Simulation summary

Formula; Space group; Theory; Remark; Calculated electronic band gap [eV]
Ca3SnF2; Cmcm; GW (G₀W₀@r2SCAN); -; 1.75
Ag2HgGeTeS3; Cm; HSE06; -; 0.80
Nb2CoRh5; Amm2; r2SCAN; -; 0.00
SrCaZnBi2; Cmc21; r2SCAN+rVV10; -; 0.27
Li2RuO4; P4_122; HSE06; -; 0.53
Hf2Zr3In3; Immm; r2SCAN; -; 0.00
Li2FeW2O8; P-1; r2SCAN+U; -; 2.27
Yb3Re2O10; C2/m; r2SCAN; -; 0.00
VCrZn4; F-43m; r2SCAN; -; 0.00
Ac2MgCoO6; Fm-3m; HSE06; -; 2.84
SrAl2(P2O7)2; P-1; HSE06; -; 7.28
C6H6N2O4; Pc; r2SCAN+rVV10; -; 3.85
C10H8ClN3O4; P-1; HSE06; -; 2.62
La12AgAl3; P4/mmm; r2SCAN; -; 0.00
TmMnGe; P-62m; r2SCAN; 4f levels left out; 0.00
CuMgPdF6; P42nm; r2SCAN; -; 0.78